{"compound": "L12 Co3Ti", "space_group": "Pm-3m, #221", "system": "neutral missing titanium atom, at the Ti-rich extreme", "method": "r2SCAN meta-GGA", "remark": "ends as Co on Ti's site beside a vacancy of Co", "change of net moment [μB]": 3.7}
{"compound": "orthorhombic Li6NBr3", "space_group": "Ibca, #73", "system": "bromine-on-nitrogen antisite defect, under growth conditions most conducive to the defect, on the 8a site at (0, 0, 0)", "method": "r²SCAN with HSE06 band edges", "remark": "further charges may be stable", "formation energy with Fermi level in mid gap [eV]": 0.21}
{"compound": "orthorhombic intermetallic ScTi2Al", "space_group": "Cmcm, #63", "method": "r2SCAN meta-GGA", "mean field temperature [K]": 469}
{"compound": "monoclinic SbP5", "space_group": "Cm, #8", "method": "r²SCAN+rVV10 and r²SCAN", "electron polaron mass [m_e]": 0.40}
{"compound": "tetragonal copper cobalt manganese oxide CuCoMnO4", "space_group": "P4_122, #91", "method": "r²SCAN + SOC", "orbital moments (spins along c, Mn) [μB]": -0.011, "orbital moments (spins along a, Mn) [μB]": -0.011}
{"compound": "La3Au3Sb4", "space_group": "I-43d", "system": "at 600 K", "method": "r²SCAN+rVV10", "four phonon percent of heat carrying phonons scattering": 8}
{"compound": "tetragonal intermetallic YCo4", "space_group": "I4/mmm, #139", "method": "r²SCAN + SOC", "magnetic anisotropy constant [MJ/m³]": -0.094, "magnetic anisotropy energy [meV per magnetic atom]": -0.011}
{"compound": "BaPt2Ge2", "space_group": "I4/mmm", "method": "r2SCAN meta-GGA", "field gradient Vzz (Pt) [×10²¹ V/m²]": 6.62, "field gradient's asymmetry (Pt)": 0.00}
{"compound": "orthorhombic manganese rhodium arsenide MnRhAs2", "space_group": "Pmn2_1, #31", "method": "r²SCAN + SOC", "orbital moments (spins along a, Mn) [μB]": 0.015, "orbital moments (spins along c, Mn) [μB]": 0.018}
{"compound": "tetragonal intermetallic Ti2V2Co", "space_group": "I4/mmm, #139", "method": "r²SCAN + SOC", "magnetic anisotropy constant [MJ/m³]": -0.037, "magnetic anisotropy energy [meV per magnetic atom]": -0.016}
{"compound": "Sr2Au6GeSi", "space_group": "Pmmn", "method": "r2SCAN meta-GGA", "field gradient's asymmetry (Si)": 0.31}
{"compound": "orthorhombic bismuth niobium oxide Bi5Nb3O15", "space_group": "Pnc2, #30", "method": "r²SCAN + SOC", "remark": "The holes are so heavy that they may hop rather than move in bands, which the calculation assumes", "undoped conductivity over relaxation time (a, 900 K) [×10¹⁸ per Ω m s]": 1.1e-07, "undoped conductivity over relaxation time (c, 900 K) [×10¹⁸ per Ω m s]": 0.00018}
{"compound": "Ti2CrIr2AuAl2", "space_group": "P-4m2", "method": "r²SCAN + SOC", "orbital moments (spins along c, Cr) [μB]": 0.033, "orbital moments (spins along [110], Ti) [μB]": -0.004, "orbital moments (spins along [110], Cr) [μB]": 0.050, "orbital moments (spins along [110], Au) [μB]": 0.009}
{"compound": "pyrite-type osmium(IV) oxide", "system": "189Os nuclear gamma resonance (NGR) spectrum", "method": "r2SCAN meta-GGA", "quadrupole coupling (Os) [mm/s]": -6.62, "field gradient Vzz (Os) [×10²¹ V/m²]": -9.29, "field gradient's asymmetry (Os)": 0.00}
{"compound": "monoclinic scandium niobium carbide Sc5Nb2C5", "space_group": "C2/m, #12", "method": "r2SCAN meta-GGA", "nearest neighbours (Nb–C) [Å]": 2.14, "nearest neighbours (Sc–C) [Å]": 2.25}
{"compound": "tetragonal thorium oxytelluride (001)/hexagonal CaAgP(10-10)", "method": "r²SCAN+rVV10", "work of separation [J/m²]": 0.76, "shortest distance across [Å]": 2.77}
{"compound": "tetragonal barium iridium copper nitride Ba2IrCuN", "space_group": "P4/mmm, #123", "method": "r²SCAN+rVV10", "field gradient Vzz (Ir) [×10²¹ V/m²]": -60.0, "field gradient's asymmetry (Ir)": 0.00}
{"compound": "tetragonal intermetallic Zr2FeCo", "space_group": "P4/mmm, #123", "method": "r²SCAN + SOC", "magnetic anisotropy constant [MJ/m³]": -0.048, "magnetic anisotropy energy [meV per magnetic atom]": -0.0097}
{"compound": "tetragonal calcium dioxide", "space_group": "I4/mmm, #139", "system": "electron carriers", "method": "HSE06 + SOC", "highest power factor over relaxation time (with a coefficient of at least 100 microvolt per K, 300 K) [×10¹⁰ W/(m K² s)]": 9.2}
{"compound": "triclinic barium aluminum chromium oxide BaAlCr2O8", "space_group": "P1, #1", "method": "r²SCAN+U", "nearest neighbours (Cr–O) [Å]": 1.62, "nearest neighbours (Al–O) [Å]": 1.85, "nearest neighbours (Ba–O) [Å]": 2.80}
{"compound": "orthorhombic intermetallic MgZr2Co2", "space_group": "Immm, #71", "method": "r²SCAN + SOC", "orbital moments (spins along c, Zr) [μB]": -0.004, "orbital moments (spins along c, Co) [μB]": 0.052}
{"compound": "rhombohedral Ca4C3S", "space_group": "R3m, #160", "method": "r²SCAN+rVV10", "resistivity times mean free path along worst axis [×10⁻¹⁶ Ω m²]": 862, "spin polarisation of current [%]": 100}
{"compound": "monoclinic tungstia", "space_group": "P2_1/c, #14", "system": "molybdenum on the tungsten site, 4e (0.47, 0.53, 0.72), under optimal growth conditions for forming this defect", "method": "r²SCAN with HSE06 band edges", "formation energy with Fermi level in mid gap [eV]": 0.05}
{"compound": "tetragonal intermetallic FeRu4Ga3", "space_group": "I4/mmm, #139", "method": "r²SCAN + SOC", "orbital moments (spins along [0 1 −0.32], Fe) [μB]": 0.056, "orbital moments (spins along [0 1 −0.32], Ru) [μB]": -0.007, "orbital moments (spins along [0 1 0.38], Fe) [μB]": 0.057, "orbital moments (spins along [0 1 0.38], Ru) [μB]": -0.008}